r²SCAN run on interstitial Sr in amorphous AlN, charge state +2, ground-state site in each structural model, averaged over models (remark: this method missed its lab check; a learned potential made the glass) finished: distance from Sr to its nearest atom = 2.55 Å